Simulation summary

| formula | space group | system | method | remark | result |
|---|---|---|---|---|---|
| a-InGaZnO (In:Ga:Zn = 2:1:3) | - | Zn atom (bonded to 4 O; 3.86 Å from the defect) at an O vacancy holding two H (charge 0; as two H on metals; the missing O was bonded to 3 In and 1 Zn; nearest metals In at 2.0 Å, In at 2.1 Å, Zn at 2.5 Å, In at 2.6 Å and Zn at 3.2 Å) | r2SCAN meta-GGA | not checked against measurements; a learned potential made the glass; with the core hole its sign may differ | initial-state Zn 1s binding-energy shift (relative to its element's mean in the defect-free film) -0.21 eV; initial-state Zn 1s binding-energy shift (relative to the same atom without the defect) -0.02 eV |
| amorphous Ga-Zn oxide (Ga:Zn = 1:1) | - | Ga atom (neighbours O at 1.84, 1.84 and 1.86 Å; H at 1.61 Å; nearest metal Zn at 2.85 Å; 1.52 Å from the defect) at an O vacancy holding one H (charge +1; as H on metal; the missing O was bonded to 2 Ga and 1 Zn; nearest metals Ga at 1.5 Å, Ga at 2.1 Å, Zn at 2.3 Å, Ga at 3.3 Å and Ga at 3.4 Å) | HSE06 ΔSCF on r2SCAN geometries | not checked against measurements; a learned potential made the glass; without the cell's charged background, about 0.2 eV higher per unit of positive charge | core-level Ga 2p binding-energy shift (relative to its element's mean in the defect-free film) 0.11 eV |
| bare Co(0001) | - | surface Co atom (bonded to 9 Co, and to O of the adsorbate; 0.1 Å above the adsorbate-free surface's top heavy atom) beside reacted WOCl4 (split into Cl3OW (on Co) and Cl (on Co)), coverage 1.19 per nm² | r2SCAN ΔSCF on r2SCAN+rVV10 geometries | its lab check passed, but had no case like this; its calibration, in a metal, may not carry over; other products may be lower; about the mean of a spin-split line | core-level Co 2p3/2 binding energy (from the Fermi level, calibrated to one measured line) 778.35 eV |
| gaseous Ga(OEt)2 | - | name: diethoxogallium | G0W0@ωB97X-D3(BJ)//ωB97X-D3(BJ) | not checked against measurements | binding energy of occupied level 7 (counted from the highest, with levels of like energy grouped) 11.8 eV; binding energy of occupied level 8 (counted from the highest, with levels of like energy grouped) 13.3 eV; binding energy of occupied level 9 (counted from the highest, with levels of like energy grouped) 13.6 eV; binding energy of occupied level 10 (counted from the highest, with levels of like energy grouped) 14.1 eV; binding energy of occupied level 11 (counted from the highest, with levels of like energy grouped) 14.6 eV; binding energy of occupied level 12 (counted from the highest, with levels of like energy grouped) 15.3 eV |
| perovskite modification of RbNbO₃ | - | stress-free, space group Amm2, pseudocubic axes a ≤ b ≤ c | DFT (PBEsol) | not checked against measurements; the perovskite cell is probably only metastable; the soft mode is very sensitive to the pseudopotentials; the cell is polar, so this may be a frozen ferroelectric's response; one mode may be slightly unstable | ionic polarization from formal charges 30.5 μC/cm² |
| Si | - | Zr on a lattice site, charge q = 0, with off-site relaxation of Zr | HSE06 (partly with r2SCAN force constants) + T-matrix | not checked against measurements; from a small supercell, whose images affect the defect strongly | lowest resonant phonon-scattering frequency (sharp or broad, from the scattering phase shifts) 2.4 THz |
| upper-layer-shifted PtSSe/ZrS₂ bilayer, 5/6 of the long diagonal from AbC CbA, with PtSSe on top ordered Se-Pt-S from the bottom | - | commensurate cell strained to a common lattice, A/B/C lettering from the lowest plane up, upper case for anions, AbC AcB at a shift of 1/3 | r2SCAN+rVV10 | not checked against measurements | energy relative to AbC AcB stacking 51.49 meV per unit cell; interlayer spacing between the facing atomic planes 3.434 Å; electrostatic potential step (vacuum above minus below) -612.0 mV |
| methyl-terminated OSG (SiCOH) with Me/Si ≈ 0.33 (Si₃₀C₁₀O₅₅H₃₀ cell) | - | reaction Si-CH3 + CH3OH → Si-OCH3 + CH4 of one molecule with one Si-CH3 bond, scission of one 1.83 Å bond chosen for its low-lying transition state, with 3 O and 1 C around the attacked silicon and 3 H and 1 Si around the leaving carbon, whose other bonds lie 108°, 112° and 113° from it | r2SCAN+rVV10 | this method missed its lab check on reaction energies; the glass is a bond-switching model | free energy of reaction (each gas at 1 bar, with the by-product removed to the gas, 25 °C) -1.22 eV; free energy of reaction (each gas at 1 bar, with the by-product removed to the gas, 400 °C) -1.11 eV; free energy of reaction (each gas at 1 bar, with the by-product removed to the gas, 900 °C) -0.95 eV |
| the reaction Al(CH3CH(CH2)CH3)F* → AlF* + CH3CH(CH2)CH3* on Al-terminated D023-ZrAl3(110) | - | - | r2SCAN+rVV10//rev-vdW-DF2 | this method puts whole depositions too far uphill | reaction energy (each species adsorbed separately) 0.57 eV |
| interstitial H near the Si₂N₂O/Si(001) interface | - | 5.6 Å within the Si at interface 1, 2 Si bonding partners in the +1 state and 1 Si in the -1 state, E_F = VBM(Si), H₂ molecule as reference | HSE06 hybrid DFT | one site in one model; its depth differs with its charge; not checked against measurements | formation energy (charge -1) 2.42 eV |
| MoSi2 | - | step along [1-10] on the (110) surface, C11b structure, unreconstructed, one layer high | DFT (PBEsol) | not checked against measurements; not converged with the slab's thickness or the k-mesh; fitted to a few narrow terraces | step-step repulsion coefficient A (in an energy per length of A/w² for terraces of width w) -732 meV Å |
| a regular As-As bond with added NH near the interface of Al2O3 on As-terminated In0.5Ga0.5As(001) | - | 1.2 Å into the In0.5Ga0.5As from interface 1, the upper As-terminated (001) face of In0.5Ga0.5As against Al2O3 | HSE06 hybrid DFT | one site in one model; the passivant doesn't stay bonded at the defect | net spin moment (charge state +2) 0.00 μB |
| anatase TiO₂(001) bearing 4.7 terminal OH per nm² | - | band of the bend of OH bonded to Ti (mixed with the Ti-O stretch of OH bonded to Ti; the 4th highest in wavenumber of 4 such; one mode per cell), supercell cross-section 1.3 nm² | DFT (PBEsol) | such values missed their lab check in r2SCAN+rVV10; the real surface's full reconstruction is left out; less sure, as it couples to atoms that were held | harmonic wavenumber 610 cm-1 |
| the gas-phase dissociative ionization e⁻ + Zr(NMe2)3(O2CH) → Zr(NMe2)2(O2CH) + NMe2⁺ (rearranged) + 2 e⁻ | - | - | r2SCAN-D4//ωB97X-D3(BJ) | not checked against measurements | thermochemical threshold energy at 0 K 9.56 eV |
| amorphous In-Ga oxide (In:Ga = 1:2) | - | random O atom, defect-free | r2SCAN with half a core hole | such values missed their lab check; a learned potential made the glass | onset of the O K-edge absorption (where the cross-section reaches 0.25 Mb, with 1 eV broadening, calibrated to ZnO's measured peak, mean over the 8 sites where it's bonded to 2 In and 2 Ga) 532.19 eV; onset of the O K-edge absorption (where the cross-section reaches 0.25 Mb, with 1 eV broadening, calibrated to ZnO's measured peak, mean over the 4 sites where it's bonded to 3 In and 1 Ga) 531.93 eV; onset of the O K-edge absorption (where the cross-section reaches 0.25 Mb, with 1 eV broadening, calibrated to ZnO's measured peak, mean over the 21 sites where it's bonded to 1 In and 2 Ga) 532.47 eV; centroid of the O K-edge absorption (over 528 to 548 eV, with 1 eV broadening, calibrated to ZnO's measured peak, mean over 64 sites) 539.03 eV; centroid of the O K-edge absorption (over 528 to 548 eV, with 1 eV broadening, calibrated to ZnO's measured peak, lowest of 64 sites) 538.25 eV; centroid of the O K-edge absorption (over 528 to 548 eV, with 1 eV broadening, calibrated to ZnO's measured peak, highest of 64 sites) 540.00 eV |
| Al(N(CH3)2)(dmap) adsorbed on Al/Cu-terminated η2-CuAl(001) (axes b < c < a) | - | dmap: 1-dimethylamino-2-propoxide | rev-vdW-DF2 | - | longest Al-N bond length within the adsorbate 2.15 Å; longest C-N bond length within the adsorbate 1.49 Å |
| ZrSi₂ | No. 63 | vacancy-mediated Si self-diffusion, self-diffusion, lattice parameters c < a < b, rich limits from the pure elements or spontaneous vacancy formation, competing phases neglected | optB86b-vdW on r2SCAN geometries | the same calculation in r2SCAN missed its lab check; diffusion in real samples may be far faster | activation energy of diffusion with equilibrium vacancies (Zr-rich) 1.14 eV; activation energy of diffusion with equilibrium vacancies (Si-rich) 2.15 eV |
| amorphous In-Zn-O with In:Zn = 1:5 | - | O atom (neighbours Zn at 1.98 Å (which has 4 O), Zn at 2.00 Å (4 O), In at 2.08 Å (5 O), In at 2.29 Å (6 O)), quenched sample no. 5, free of defects | r2SCAN meta-GGA | not checked against measurements; a learned potential made the glass | initial-state O 1s binding-energy shift (relative to its element's mean in the defect-free film) -0.18 eV |
| aqueous cleavage of the Si-O bond of Si(OH)-O at a corner of the cube Si8O12, whose other corners bear H (a cluster model of SiO2) by F⁻ | - | 3 additional explicit water molecules, 1 M etchant, associative mechanism | r2SCAN-D4/SMD//B3LYP-D4 | this method missed its lab check | Gibbs energy of the reactant complex relative to the separated reactants (25 °C) 12.4 kJ/mol; Gibbs energy of the first transition state relative to the separated reactants (Si-F forms, 25 °C) 41.6 kJ/mol; Gibbs energy of the intermediate relative to the separated reactants (adduct, 25 °C) 22.4 kJ/mol |
| O-covered Pt(111) (0.25 ML, fcc sites, 2×2) | - | C atom (in C9H15Pt; bonded to H, 2 C and Pt, and to Pt of the surface) of the adsorbed product of the step Pt(MeCp)Me3 → C9H15Pt* + H* (Pt(MeCp)Me3 dissociates at a C-H bond of the ring's methyl), adsorption density 0.94 nm⁻² | RPBE ΔSCF on r2SCAN+rVV10 geometries | not checked against measurements; the program warned about the relaxation's electronic state; the product may have lower forms | core-level C 1s binding-energy shift (relative to C bonded to H, 2 C and Pt in gaseous Pt(MeCp)Me3, C-C 1.43 Å, C-Pt 2.33 Å, after adding the adsorbate-free surface's work function) -0.20 eV |
| cubic ZnS | - | S antisite on the Zn site, overall spin moment 0 μB when the defect charge is 0, 1 μB when it is -1 | HSE06 hybrid DFT | - | transition level above valence band (0/-1) 1.99 eV; transition level below conduction band (0/-1) 1.39 eV |
| α-cristobalite SiO₂(101) surface with 4.9 single silanol groups per nm² | - | Al atom (in C2H6AlO; bonded to O and C, and to 2 O of the surface) of the adsorbed product of the step O-AlMe2* + N2O → O-AlMe(OMe)* + N2 (earlier: AlMe3 monomer binds at O-H and loses Me as CH4), adsorption density 0.61 nm⁻² | HSE06 ΔSCF on r2SCAN+rVV10 geometries | not checked against measurements; the product may have lower forms | core-level Al 2p3/2 binding-energy shift (relative to Al bonded to 3 C in gaseous AlMe3) 0.23 eV |
| ordered Hf₀.₅Zr₀.₅O₂ | No. 7 | Zn replacing Hf, overall spin moment 1 μB when the defect charge is -1, 0 μB when it is -2 | r2SCAN meta-GGA | one charge is never the lowest (negative U); the host also self-traps holes; from an extrapolated curve; such barriers missed their lab check, and real ones can be far lower | classical capture barrier from the configuration-coordinate curves (hole capture at charge -2) 0.04 eV; Marcus capture barrier (hole capture at charge -2) 0.07 eV |
| alpha-Al2O3 | R-3c | La on Al's site next to Y on Al's site, charge -1, spin 1/2, about C1 symmetry, nucleus: O with 3 Al at 1.78 to 1.97 Å and 1 La at 2.18 Å, 3.19 Å from the atom with the most spin | HSE06 hybrid DFT | - | principal ¹⁷O hyperfine value (smallest in size) -52.9 MHz; principal ¹⁷O hyperfine value (middle in size) -53.7 MHz; principal ¹⁷O hyperfine value (largest in size) -74.7 MHz; core-polarization part of the isotropic ¹⁷O hyperfine coupling 4.32 MHz |